Computed values

Bi1 Ni1 Rh1 Sb1 Sr1 (Pma2, no. 28) (m/n superlattice, m = 2, n = 2) was studied in PBEsol, where its density of states within about 0.4 eV of the Fermi level equals 0.610 states/eV per atom.